First-principles data

Compound & Space group & System & Functional & Remark & Result \\
\hline
a-InGaZnO₄ terminated by OH at an areal density of 6.9 nm⁻² & - & band of the skeletal bend at N bonded to two C and Si (the higher in wavenumber of 2 such; one mode per cell) at the reacting site before the step O-H* + O-SiH2(NEt2)* → (O)2SiH2* + HNEt2 (earlier: SiH2(NEt2)2 binds at O-H and loses NEt2 as HNEt2), lateral cell size 1.2 nm² & r2SCAN+rVV10 & not checked against measurements; one small patch, and a learned potential made the glass & infrared intensity (per cell, field normal to the surface) 0.3 km/mol \\
bare TiO₂ anatase (101) surface & - & surface Ti atom (bonded to 5 O, and to O of the adsorbate; 0.7 Å below the adsorbate-free surface's top heavy atom) beside intact adsorbed SiMe3(OMe), surface coverage 0.86 nm⁻² & r2SCAN on r2SCAN+rVV10 geometries & - & Bader charge of Ti (ground state) 2.31 e \\
Al replacing Si at the coincidence interface between tetragonal MoSi₂ (110) and β-phase Si₃N₄ (0001) & - & A = 0.53 nm² per solute, coincidence lattice of 3:1 surface meshes, azimuthal rotation 29.9°, Si₃N₄ strained by 3.1% and 2.8% & DFT-r2SCAN & not checked against measurements; an idealized interface, with no sites tried inside the Si3N4 & segregation energy from a substitutional site in bulk MoSi2 (negative if bound) (most stable site) -0.08 eV \\
Ga₂O₃ in the amorphous state & - & O atom (bonded to 3 Ga; 2.17 Å from the defect) at interstitial H (charge +1; as a hydroxyl; nearest metals Ga at 2.4 Å, Ga at 2.5 Å, Ga at 3.0 Å, Ga at 3.1 Å and Ga at 3.2 Å) & DFT-r2SCAN & not checked against measurements; a learned potential made the glass; without the cell's charged background, about 0.2 eV higher per unit of positive charge; with the core hole its sign may differ & initial-state O 1s binding-energy shift (relative to its element's mean in the defect-free film) 0.77 eV; initial-state O 1s binding-energy shift (relative to the same atom without the defect) 0.31 eV \\
initially bare Mo(211), after adsorbing 2.1 Br per nm² & - & 0.97 nm² cell & r2SCAN+rVV10 & from a provisional projection; its electronic state is in doubt; r2SCAN+rVV10's magnetism here may be an artefact & mean ICOHP of the intact back bonds to Mo before the modification (surface Mo bonded to 1 Br of the added atoms) -2.58 eV; mean ICOHP of the intact back bonds to Mo after the modification (surface Mo bonded to 1 Br of the added atoms) -2.43 eV \\
Zn_5 cluster on a 1T-SnS₂ monolayer & - & most stable configuration found, no reaction with the surface & DFT-PBEsol & the same calculation in r2SCAN+rVV10 missed its lab check; rests on an intact structure that is metastable against reacting with the surface & energy per atom relative to the bulk metal 0.68 eV; binding energy per atom against free atoms (positive if bound) 0.90 eV; energy to split into adsorbed clusters of 3 and 2 atoms 0.23 eV \\
cubic GaP & - & point defect v(P), μ_tot(q = +1) = 0 μB, μ_tot(q = 0) = 1 μB & DD-r2SCAN + one-dimensional multiphonon theory with HSE06 coupling & one charge is never the lowest (negative U); from an extrapolated curve; such values missed their lab check badly, and real capture can be far faster & direct multiphonon capture cross-section at 300 K (hole capture at charge 0) 1.1e-20 cm² \\
Si-H bond of SiF₃-H cleaved by HF with H₃O⁺ in water & - & 3 more waters included explicitly, 1 mol dm⁻³ etchant with its components already associated, proceeds associatively & DLPNO-CCSD(T)/CBS//B3LYP-D4 plus ωB97M-V/SMD solvation & this method missed its lab check & Gibbs energy barrier at 25 °C (largest rise from the reactants or any minimum reached first) 81.9 kJ/mol; log10 of the Eyring rate per bond in s⁻¹ (25 °C, 1 mol/L of preassociated etchant) -1.6 \\
Ga-doped rock-salt MgO (2 Ga replacing Mg, 1 Mg vacancy, 16 formula units) & - & most favorable arrangement found, cell and ions relaxed, space group I4/mmm, referred to pseudo-cubic axes a ≤ b ≤ c & PBEsol on r2SCAN+rVV10 geometries & this method missed its lab check & optical permittivity along a 3.29; optical permittivity along b 3.29; optical permittivity along c 3.35 \\
the reaction Ru(EtCp)(dmpd)(g) + 10 O3(g) → Ru(s) + 14 CO2(g) + 8 H2(g) + 2 H2O(g) & - & dmpd: 2,4-dimethylpentadienyl & ωB97M(2) with measured sublimation enthalpies & the same calculation in ωB97M-V missed its lab check & reaction enthalpy at 298 K -80.40 eV \\
tetragonal P42/nmc Hf₀.₅Zr₀.₅O₂ co-doped with La on 3.12% of cation sites and H on 1.56% of anion sites & - & zero external stress, random alloy modelled by one Zr₁₆Hf₁₅LaO₆₃H SQS & HSE06 on r2SCAN+rVV10 geometries & the same calculation in r2SCAN+rVV10 missed its lab check & energy relative to the polar Pca21 phase 54.4 meV per formula unit \\
a single Cl adatom on monolayer 1T-ZrS2 & - & - & transition-state theory on PBEsol & the same calculation in r2SCAN+rVV10 missed its lab check on barriers; the prefactor is assumed, and may be tenfold off & rate per path of hopping in the easiest direction (25 °C) 850000 s⁻¹; rate per path of hopping in the easiest direction (100 °C) 2.6e+07 s⁻¹; rate per path of hopping in the easiest direction (250 °C) 1.3e+09 s⁻¹; rate per path of hopping in the easiest direction (400 °C) 1.3e+10 s⁻¹ \\
amorphous In-Zn mixed oxide with a molar In-to-Zn ratio of 1:5 & - & O atom (of a hydroxyl; neighbours Zn at 1.97 Å (which has 4 O), Zn at 2.09 Å (4 O), Zn at 2.22 Å (5 O); H at 0.993 Å; 0.99 Å from the defect) at interstitial H (charge +1; as a hydroxyl; nearest metals Zn at 2.3 Å, Zn at 2.4 Å, Zn at 2.5 Å, Zn at 2.5 Å and Zn at 2.8 Å), broadening of 1 eV, energy axis shifted so the ZnO peak matches experiment & LAK with a full core hole on r2SCAN geometries & not checked against measurements; a learned potential made the glass & peak cross-section of the O K-edge absorption (the only peak) 1.38 Mb \\
zinc-blende GaAs & F4̄3m & N(As)–v(As) pair, μ_tot(q = +3) = 0 μB, μ_tot(q = +2) = 1 μB & HISS & one charge is never the lowest (negative U); such values missed their lab check & emission width at 0 K (electron capture at charge +3) 0.12 eV \\
Al₂O₃ on a 4H-SiC(0001) substrate & - & O atom (bonded to 3 Al at 1.81 to 1.96 Å; 4.8 Å from the defect's centre; 4.0 Å into the amorphous Al2O3 from the interface at the C face (000-1) of 4H-SiC) at an O vacancy (charge 0; 1.8 Å into the amorphous Al2O3 from the interface at the C face (000-1) of 4H-SiC) in a stack & PBEsol ΔSCF on HSE06 geometries & atoms' shifts narrowly missed their lab check; one small model of the interface & core-level O 1s binding-energy shift (relative to the mean line inside the amorphous Al2O3 without the defect) -0.01 eV; initial-state part of the O 1s shift (relative to the mean line inside the amorphous Al2O3 without the defect) 0.31 eV; final-state (screening) part of the O 1s shift (relative to the mean line inside the amorphous Al2O3 without the defect) -0.32 eV \\
SiO₂(101) (α-cristobalite, 4.9 single silanols/nm²) & - & band of the torsion of OH bonded to Si (one mode per cell) at the reacting site before the step Hf-O-H* + HfCl4 → Hf-O-HfCl3* + HCl (earlier: HfCl4 binds at O-H and loses Cl as HCl, then H2O replaces the grafted group's Cl with OH, releasing HCl (three times)), lateral cell size 1.6 nm² & r2SCAN+rVV10 & - & share of the named motion in the band 76 % \\
breaking of the Si-O bond in a cluster model of SiO₂, Si(OSiH₃)₃-OH, by H₃PO₄ with H₃O⁺ participation in the aqueous phase & - & 3 more waters included explicitly, 1 mol dm⁻³ etchant with its components already associated, proceeds associatively & ωB97M-V/SMD//B3LYP-D4 & this method missed its lab check; in ωB97M-V/SMD it lies below a neighboring minimum, so is no barrier from that side & Gibbs energy of the second transition state relative to the separated reactants (Si-O breaks, 25 °C) 59.3 kJ/mol \\
one additional F atom incorporated in an amorphous Ta₅₀Si₂₀N₃₀ matrix & - & in one cell, at the highest saddle of the easiest endless path, with nearby atoms Ta 2.02, Si 2.27, Ta 2.36, Ta 2.50 Å away, without zero-point energy & PBEsol on rescaled r2SCAN geometries & not checked against measurements; for H in metallic glasses such barriers are mostly above the measured ones; a learned potential made the glass & activation energy of permeation (per atom, from F2 gas) -0.66 eV \\
aqueous cleavage of the Ge-O bond of Ge(GeH3)3-OH (a cluster model of germanium) by water & - & associative route in pure H₂O, 3 explicit waters in addition to the reactants & ωB97M-V/C-PCM//B3LYP-D4 & this method missed its lab check; the change with temperature is unreliable & log10 of the Eyring rate per bond in s⁻¹ (80 °C, in pure water) -5.2; log10 of the Eyring rate per bond in s⁻¹ (160 °C, in pure water) -3.4 \\
surface reaction Si₂H₆(ads) → 2 SiH₃(ads) on Ni/Si-terminated NiSi(111) with 8.6 CO per nm² coadsorbed & - & simulation cell of 1.16 nm² in the surface plane & harmonic transition-state theory on r2SCAN+rVV10//rev-vdW-DF2 & the same calculation in rev-vdW-DF2 missed its lab check on clean surfaces' barriers; the surface itself rearranges; the layer rearranges into a higher form than its reference, and a lower one may exist; the saddle has no imaginary mode on a rigid slab; DFT didn't follow the whole path & log10 of the backward rate constant in s⁻¹ (300 °C, per site at unit coverages) -9.3 \\
second transition state in the aqueous cleavage of the B-O bond of B(OH)2-OSi(OH)3 (a cluster model of borosilicate glass) by OH⁻ & - & 2 further explicit waters, etchant at 1 mol/L, associative path; at this point: 2 H transfers & ωB97M-V/SMD//B3LYP-D4 & - & B-O Wiberg bond order (bond to the leaving group) 0.78; intrinsic atomic orbital charge on the central B 0.89 e; intrinsic atomic orbital charge on the leaving O -0.93 e \\
amorphous Ga-Zn mixed oxide with a molar Ga-to-Zn ratio of 5:1 & - & O atom (neighbours Ga at 1.77 Å (which has 4 O), Zn at 1.86 Å (4 O), Ga at 1.88 Å (4 O)), undefected host, quenched structure no. 2, broadening width 1 eV, energies corrected to reproduce the experimental peak in ZnO & r2SCAN with a full core hole & not checked against measurements; a learned potential made the glass & peak cross-section of the O K-edge absorption (1st of 4 peaks) 1.27 Mb; peak cross-section of the O K-edge absorption (2nd of 4 peaks) 1.06 Mb; peak cross-section of the O K-edge absorption (3rd of 4 peaks) 0.40 Mb; peak cross-section of the O K-edge absorption (4th of 4 peaks) 0.45 Mb \\
bare Rh(111) & - & ordered monolayer of the phosphonic acid C6H7O3P (R-PO(OH)2 → RPO3* + H2, R = phenyl), 4.6 molecules per nm², 2 per cell & rev-vdW-DF2 & this kind of calculation missed its lab check; such tilts were far too large & mean tilt of the tails from the surface normal 1.5 degrees \\
buckled-dimer Si₀.₅Ge₀.₅(100)p(2×2) surface without adsorbates & - & F atom (in F3S; bonded to S; F-S 1.75 Å; one of 2 alike) of reacted SF6 (split into F3S (on Ge), F (on Ge) and 2 × F (on Si)), surface coverage 0.82 nm⁻² & r2SCAN ΔSCF on r2SCAN+rVV10 geometries & not checked against measurements; one random arrangement of the alloy; other products may be lower & core-level F 1s binding-energy shift (relative to F bonded to S in gaseous SF6) -5.83 eV; initial-state part of the F 1s shift (relative to F bonded to S in gaseous SF6) -2.66 eV; final-state (screening) part of the F 1s shift (relative to F bonded to S in gaseous SF6) -3.17 eV \\